## (100)-oriented LuPb2 surface [I4/mmm], 7.7 Å film
LDA (VWN) results
remark: doubtful: it includes the strain energy of another functional's geometry
E_surf: 1.0 J m⁻²

## B5As3Sb2 [C2]
LDA results
remark: doubtful: it includes the strain energy of another functional's geometry
enthalpy of formation: 0.2 eV atom⁻¹